First-principles data

Si–Ge bond oxidation reaction between SiH(OH)2-GeH3 (cluster representation of SiGe) and the aqueous H2O2/HF system, extra explicit H2O: 3, etchant: 1 M and preassociated, oxidation: multistep | ωB97M-V/C-PCM//B3LYP-D4 (remark: this method missed its lab check) | Gibbs energy ΔG of the post-reactive complex relative to the reactants at infinite separation (25 °C): -465.2 kJ mol⁻¹
Si–O scission in Si(OH)F2-OH(aq) by HF + H3O⁺, associative route in 1 M pre-associated etchant with 3 extra explicit solvent waters | r²SCAN-D4/SMD//B3LYP-D4 (remark: this method missed its lab check) | Gibbs energy ΔG of the post-reactive complex relative to the reactants at infinite separation (25 °C): 9.4 kJ mol⁻¹
aqueous-phase reaction in which peroxyacetic acid oxidizes the Ge-Ge bond of the germanium model cluster Ge(OH)2F-GeH3, 1 M etchant, +3 explicit H2O, multi-step oxidation | r²SCAN-D4/SMD//B3LYP-D4 (remark: this method missed its lab check) | Gibbs energy ΔG of the post-reactive complex relative to the reactants at infinite separation (25 °C): -343.4 kJ mol⁻¹
the aqueous cleavage of the Si-Si bond of SiH2(NH2)-SiH3 (a cluster model of silicon-rich nitride) by HF, 3 further explicit waters, etchant at 1 mol/L, associative path | ωB97M-V/C-PCM//B3LYP-D4 (remark: this method missed its lab check) | Gibbs energy ΔG of the post-reactive complex relative to the reactants at infinite separation (25 °C): -144.1 kJ mol⁻¹
aqueous-phase reaction of HF2⁻ and NH4⁺ with the silicon cluster model SiH2F-SiH3 that breaks the Si–Si bond, associative route in 1 M pre-associated etchant with 3 extra explicit solvent waters | ωB97M-V/C-PCM//B3LYP-D4 (remark: this method missed its lab check) | Gibbs energy ΔG of the post-reactive complex relative to the reactants at infinite separation (25 °C): -118.0 kJ mol⁻¹
Si–Ge bond cleavage in Si(GeH3)(OH)2-GeH3 (a cluster model of SiGe) by HF2⁻ in aqueous solution, 2 added explicit waters, c(etchant) = 1 mol/L, along the associative path | ωB97M-V/C-PCM//B3LYP-D4 (remark: this method missed its lab check) | Gibbs energy ΔG of the post-reactive complex relative to the reactants at infinite separation (25 °C): -90.7 kJ mol⁻¹
H3PO4-promoted aqueous hydrolysis of the Si-Si bond of Si(SiH3)2F-SiH3 (Si cluster model), 3 added explicit waters, c(etchant) = 1 mol/L, along the associative path | PBE0-D3(BJ)/SMD//B3LYP-D4 (remark: this method missed its lab check) | Gibbs energy ΔG of the post-reactive complex relative to the reactants at infinite separation (25 °C): -44.4 kJ mol⁻¹
Si–O scission in Si(OH)3-OH by NH3(aq), 3 added explicit waters, c(etchant) = 1 mol/L, along the associative path | ωB97M-V/C-PCM//B3LYP-D4 (remark: this method missed its lab check) | Gibbs energy ΔG of the post-reactive complex relative to the reactants at infinite separation (25 °C): 85.1 kJ mol⁻¹